NHNH adsorbed on Rh(100) by rev-vdW-DF2 (remark: this method missed its lab check) → chemisorption or physisorption energy (negative if bound) -3.13 eV, formation energy (reference species: NH3(g), H2(g)) 0.12 eV
the reaction Ru(CH2CHCH2)2(cod)* → Ru(CH2CHCH2)(CH2CCH2)(cod)* + H* on Ru(0001) precovered with 7.5 O per nm², 1.59 nm² cell, cod: 1,5-cyclooctadiene by RPBE//rev-vdW-DF2 (remark: any barrier to entering the layer is left out) → apparent activation energy relative to the gas-phase reactant 1.54 eV
Ga on Hf's site near the interface of amorphous HfO2 on amorphous In3GaZn2O8, 1.2 Å into the amorphous HfO2 from interface 2, at a site bonded to 6 O, Fermi level at the VBM of amorphous In3GaZn2O8, against α-Ga and hcp Hf by HISS (remark: one site in one model; a hybrid's energy for a metal is a doubtful reference; not checked against measurements) → defect formation energy in charge state +1 4.71 eV, defect formation energy in charge state 0 7.46 eV, defect formation energy in charge state -1 9.20 eV
one P atom on unsupported pristine monolayer MoS2 in the 1H phase by transition-state theory on rev-vdW-DF2 on r2SCAN+rVV10 geometries (remark: not checked against measurements; the atom probably desorbs more easily than it passes; rough, by a factor of ten or more; no tunnelling) → lg(k_cross/s⁻¹) for the barrier through the sheet (from the landing site, 25 °C) -39.7, lg(k_cross/s⁻¹) for the barrier through the sheet (from the landing site, 400 °C) -11.1
SiO2(101) (α-cristobalite, 4.9 single silanols/nm²), band of the antisymmetric C-H stretch of CH3 bonded to C (6 modes per cell) at the reacting site after the step O-H* + Hf(OEt)4 → O-Hf(OEt)3* + EtOH, in-plane cell area of 1.6 nm² by rev-vdW-DF2 (remark: the product may have lower forms) → average bond length for the stretching mode 1.102 Å
NTa (space group P-62m), Ge impurity, chemical potentials bounded by the elemental phases or spontaneous vacancy formation, competing compounds not considered by RPBE on r2SCAN geometries (remark: the same calculation in r2SCAN missed its lab check; may not be converged with the cell's size; this route is in doubt) → Ta-rich equilibrium activation enthalpy of diffusion via V_Ta, with its most stable site as the zero of energy 6.16 eV, equilibrium Ea for Ta-vacancy-assisted diffusion from the ground-state site, N-rich 4.20 eV
hexagonal La2O3 (space group P-3m1), hafnium–oxygen defect pair (Hf_La–O_i), charge -1, C3 but nearly C3v symmetry, local vibrational mode: the 2nd highest of 4, mostly of atoms other than the defect's O by r²SCAN (remark: its lab check passed, but had no case like this; the structure may be metastable in r2SCAN) → Δω_harm (¹⁶O → ¹⁸O at the defect O) -1.0 cm-1
GaAs(110) + 3.0 Cl/nm² (adsorbed on the bare surface), reaction HCl(g) → Cl(surface) + 1/2 H2(g), surface area of 1.35 nm² per cell by rev-vdW-DF2//r2SCAN+rVV10 (remark: r2SCAN+rVV10 missed its lab check on metals; a rebuilt layer, which a real surface needn't reach) → mean ΔE_rxn from zero up to this coverage -1.00 eV
β-ZrF4(100) with one added ZrF4 unit, reaction ZrI* + F* + HI(g) → ZrI2* + HF(g) at the added Zr atom (originally bonded to 6 F), 1.54 nm² cell by r2SCAN+rVV10 (remark: not checked against measurements) → reaction energy of the ligand uptake step 0.36 eV
gaseous NbCl4(NHtBu), name: (tert-butylamido)tetrachloroniobium by binary-encounter-Bethe (BEB) theory on G0W0 levels//ωB97X-D3(BJ) (remark: not checked against measurements) → σ_ion (total, electron impact, 12 eV) 0.743 Å², σ_ion (total, electron impact, 15 eV) 4.50 Å², σ_ion (total, electron impact, 20 eV) 12.2 Å², σ_ion (total, electron impact, 30 eV) 22.6 Å², σ_ion (total, electron impact, 50 eV) 30.7 Å², σ_ion (total, electron impact, 70 eV) 32.2 Å²
diamond (C), sodium at a substitutional site, spin-polarized, total moment 2 μB at charge state +1 and 3 μB at charge state 0, not the lowest-energy structure but a metastable one at charge state +1 by HSE (remark: may be a broken-symmetry spin state) → ε(+/0) − Ev 1.44 eV, Ec − ε(+/0) 3.86 eV
substitutional indium (In_Si) near the interface in an amorphous SiO2-on-InGaZnO4 stack, both layers amorphous, 5.8 Å into the amorphous SiO2 from interface 2, at a site bonded to 4 O, Fermi level at the VBM of amorphous InGaZnO4, against tetragonal In and Si by HSE (remark: one site in one model; a hybrid's energy for a metal is a doubtful reference; not checked against measurements) → defect formation energy in charge state 0 7.81 eV, defect formation energy in charge state -1 8.76 eV
the aqueous conversion of [B(H3SiO4)2(OH)] (trigonal planar, singlet, ligand bound by 2 O, protonated at O ×6) to [B(H3SiO4)2(OH)(H2O)] (tetrahedral, singlet, ligand bound by 2 O, protonated at O ×6), balanced by liquid water; ligand, in any protonation state: silicate by PBE0-D3(BJ)/SMD//B3LYP-D4 with no outer waters (remark: not checked against measurements) → standard Gibbs energy change at 25 °C 27.5 kJ mol⁻¹
reaction in which H2O2 oxidizes the Si-Si bond of the silicon model cluster Si(SiH3)(OH)2-SiH3 in water, stepwise oxidation mechanism, 4 additional explicit waters, etchant concentration 1 mol/L by ωB97M-V/SMD//B3LYP-D4 (remark: this method missed its lab check) → reactant-complex free energy at 25 °C, referenced to the free reactants 17.9 kJ mol⁻¹, Gibbs free energy of the intermediate (adduct) relative to the separated reactants at 25 °C 72.5 kJ mol⁻¹, TS2 free energy relative to the sum of the isolated reactants (Si-O forms as Si-Si and O-O break with H transfer, T = 25 °C) 89.3 kJ mol⁻¹, relative free energy of the product complex (PC) at 25 °C, with the sum of the isolated reactants set to zero -534.8 kJ mol⁻¹
monoclinic HfO2 (space group P21/c), interstitial W, in its lowest form at each charge by r²SCAN (remark: not checked against measurements) → defect relaxation volume in charge state +2 at EF = E_VBM 13.9 Å³, relaxation volume (charge state +2, electron reservoir at the CBM) 15.7 Å³, biaxial strain coefficient of the formation energy ((001) plane, tensile strain positive) in charge state +2, Fermi energy at the valence-band maximum -156 meV/%, rate of change of formation energy with axial tensile strain, stress applied along [100] only, charge +2, electron chemical potential at the valence band maximum -21 meV/%
rocksalt-structured AlN with 25% of its cation sites taken by Ca and 25% by Sn, unstressed, disorder represented by a single Al24Ca12Sn12N48 quasirandom cell by r²SCAN (remark: not checked against measurements) → lattice parameter a 4.457 Å
free-standing wurtzite (P6_3mc) ZnO(0001) slab with 7 cation layers, 2×2 cell, with 2 × (OH⁻ added on the positive face and H⁺ added on the negative face), doped with 1 In for Zn and 1 N for O per 36 Å² cell, dopants in the outermost cation layer at the polarization's positive face by r2SCAN on r2SCAN+rVV10 geometries (remark: not checked against measurements; sensitive to the arrangement of H) → E_vac offset change vs. undoped film (P+ face minus P− face) 1.37 eV
a-Ga2O3, O atom (bonded to 3 Ga; 2.92 Å from the defect) at an O vacancy with one H 2.1 Å away (charge -1; as H on metal; the missing O was bonded to 3 Ga; the metals nearest to the vacant site are Ga at 1.4 Å, Ga at 1.6 Å, Ga at 2.2 Å, Ga at 3.2 Å and Ga at 3.6 Å) by r²SCAN (remark: not checked against measurements; a learned potential made the glass; metals trap two of the electrons; without the cell's charged background, about 0.2 eV higher per unit of positive charge; with the core hole its sign may differ) → O 1s XPS binding energy shift (initial-state approximation) referenced to the mean of all O sites in the defect-free film -0.17 eV, O 1s BE shift (initial state only, same atom, defective minus pristine) 0.07 eV
isolated platinum adatom on the (110) surface of molybdenum subjected to 3% tensile biaxial strain by GGA-PBEsol (remark: not checked against measurements) → ΔE_hop, easy direction 0.568 eV
bare Cu(111) slab, C atom (bonded to 3 H and C; one of 4 alike) of intact adsorbed Zr(NEtMe)4, areal coverage of 0.67 per square nanometer by r2SCAN on r2SCAN+rVV10 geometries → C Bader charge (ground state) 0.01 e, initial-state ΔBE(C 1s) range across like atoms (max − min) 0.15 eV
free-standing (100)-cut membrane of rutile-structured TiO2 (P42/mnm) comprising 6 cationic layers, 2×2 cell, 1 × (O → 2 Cl) on each face, 54 Å² cell by one-shot HSE06 on r2SCAN+rVV10 orbitals and geometries (remark: not checked against measurements; one-shot gaps come out too wide in this compound; the k-mesh can miss a band edge) → χ (mean of both faces) 4.83 eV, calculated band gap (counting any surface states) 4.00 eV
Si(100)-(2×1), with one F on each dimer atom, one impact of a neutral 25 eV Kr atom, incident along the normal, on a line that passes 1.31 Å from Si 2.5 Å below the top and 0.63 Å from Si 3.9 Å below the top, slab at 0 K, depths below the host's highest atom, negative above it by r2SCAN molecular dynamics (remark: one trajectory, not a mean) → shortest projectile–atom distance in the 1.3 fs snapshot 3.37 Å, shortest projectile–atom distance in the 9.8 fs snapshot 2.89 Å, shortest projectile–atom distance in the 18.4 fs snapshot 2.50 Å, shortest projectile–atom distance in the 27.2 fs snapshot 2.28 Å, shortest projectile–atom distance in the 36.1 fs snapshot 2.34 Å, shortest projectile–atom distance in the 45.1 fs snapshot 2.63 Å
an extra Ir atom in amorphous silicon oxycarbide with 9% C and no H, charge +1, Fermi level at mid-gap, mean over cells' lowest sites by DD-PBE0 on r2SCAN geometries (remark: not checked against measurements; the glass is a bond-switching model) → solution energy relative to an isolated Ir atom -2.61 eV
bare Co(0001) slab, surface Co atom (bonded to 9 Co, and to C of the adsorbate; level with the adsorbate-free surface's top heavy atom; one of 2 alike) beside intact adsorbed C2H4, areal coverage of 1.19 per square nanometer by RPBE ΔSCF on r2SCAN+rVV10 geometries (remark: its calibration, in a metal, may not carry over; about the mean of a spin-split line) → Co 2p3/2 core-level binding energy (CLBE, Fermi-level reference, aligned to one measured peak) 778.15 eV
SiH3Cl* → SiH2Cl* + H* on Si-terminated IrSi(011) (b < a < c) with 5.1 F nm⁻² preadsorbed, in-plane cell area 1.57 nm² by harmonic transition-state theory on RPBE//rev-vdW-DF2 → log10 of the backward rate constant in site⁻¹ s⁻¹ at 300 °C and unit coverages 4.2
zinc-blende CdTe (space group F-43m), Re on Cd's site, net spin 0 μB at charge +1 and 1 μB at charge 0, in a metastable form at charge 0 by HISS (remark: a lower electronic state was found; such values missed their lab check) → emission bandwidth at 0 K for electron capture by a center of charge +1 0.13 eV, PL band width W(0 K) for hole capture by the 0 state 0.13 eV
amorphous In-Ga-Zn oxide (In:Ga:Zn = 1:2:1), Ga atom (bonded to 5 O; 2.77 Å from the defect) (the lower in shift of 2 such) at interstitial H (charge +1; as a hydroxyl; nearest metals Ga at 2.3 Å, In at 2.6 Å, Ga at 2.8 Å, Ga at 2.8 Å and Ga at 2.9 Å) by r²SCAN (remark: not checked against measurements; a learned potential made the glass; without the cell's charged background, about 0.2 eV higher per unit of positive charge; with the core hole its sign may differ) → Ga 1s XPS binding energy shift (initial-state approximation) referenced to the mean of all Ga sites in the defect-free film 0.35 eV, Ga 1s BE shift (initial state only, same atom, defective minus pristine) 0.14 eV
Ge(100)-(2×1):H,SH (one of each per dimer, SH at the same end of every dimer in a row), band of the Ge-S stretch of S bonded to Ge and Hf (mixed with the Hf-S stretch of S bonded to Ge and Hf; one mode per cell) at the reacting site after the step S-H* + Hf(NMe2)4 → S-Hf(NMe2)3* + HNMe2, in-plane cell area of 1.3 nm² by GGA-PBEsol (remark: the product may have lower forms) → average bond length for the stretching mode 2.228 Å
transition state 1 of aqueous acid hydrolysis by H3O⁺ cleaving the Si-O bond of Si(OSiH3)(OH)2-OSiH3, modelling SiO2, 1 further explicit water, etchant at 1 mol/L, associative path; at this point: Si-O forms and H transfer by ωB97M-V/SMD//B3LYP-D4 → Si-O Wiberg bond order (bond to the leaving group) 0.50, IAO partial charge of the central Si 1.91 e, IAO-derived partial atomic charge on the O being displaced -0.89 e, Wiberg bond order (WBO) of the forming silicon–oxygen bond 0.27
AlLu2Ni2 (space group Immm) by PBEsol + Boltzmann transport (remark: the same calculation in r2SCAN missed its lab check) → a-axis phonon-limited resistivity at 673 K 29.1 uOhm cm, b-axis phonon-limited resistivity at 673 K 105 uOhm cm, phonon-limited electrical resistivity along c at 673 K 59.8 uOhm cm, direction-averaged phonon-limited resistivity at 673 K 49.5 uOhm cm
the first intermediate in the aqueous cleavage of the Si-Si bond of SiH3-SiH3 (a cluster model of silicon) by OH⁻, 6 further explicit waters, etchant at 1 mol/L, associative path; at this point: adduct by ωB97M-V/SMD//B3LYP-D4 → Si-Si Wiberg bond order (bond to the leaving group) 0.96, IAO partial charge of the central Si 0.56 e, IAO-derived partial atomic charge on the Si being displaced 0.31 e, WBI(Si–O, new bond) 0.36
F on O's site in amorphous In-Ga-Zn oxide (In:Ga:Zn = 1:4:1), at an O site originally bonded to Ga at 1.87 Å, Ga at 2.10 Å, In at 2.18 Å by HSE (remark: a learned potential made the glass; not checked against measurements; one site in one model; one of its charges may have a lower form) → Ec − ε(+/-) -1.02 eV